Simulation summary

compound	space group	case	theory	remark	result
PdAu	R-3m	(11-20) surface, 8.6 Å film	PET-MAD-S 1.6 (machine-learned potential)	-	surface energy per unit area 1.45 J/m²
Ta$_2$TiC$_3$	P$\bar{3}$m1, trigonal	-	PBE	-	length of lattice vector a 3.141 Å; unit-cell edge length c 7.662 Å; volumetric mass density 11.31 g cm⁻³; average distance from each atom to its closest neighbor 2.212 Å; shortest nearest-neighbor distance 2.202 Å
SnGe	P-3m1	(10-10) surface, 3.7 Å film, hydrogen-capped	PBE	-	computed direct band gap 0.337 eV
ordered AlAs$_{0.75}$P$_{0.25}$	P$\bar{4}$3m, cubic	-	PBE	-	highest phonon frequency at q = 0 for the cell used in the calculation 384.8 1/cm
In	Fm$\bar{3}$m, cubic	$\mathrm{Ag_{In}}$, 1 in 27	optB86b-vdW	doubtful: it includes the strain energy of another functional's geometry	energy of substitution 0.28 eV
ordered Sn$_{0.5}$Si$_{0.25}$Ge$_{0.25}$O$_2$	I$\bar{4}$, tetragonal	-	PBE	-	electron effective mass m* 0.19 m_0
YNbO$_4$	P2/c, monoclinic	neutral $\mathrm{V_{Nb}}$, 24-atom cell, from the pure elements	SevenNet-l3i5 (machine-learned potential)	-	E$_f$ 16.08 eV
Li$_2$PdH$_4$	I4/mmm, tetragonal	-	PBE	-	softest optical mode frequency at q = 0 (negative if unstable) 210.1 1/cm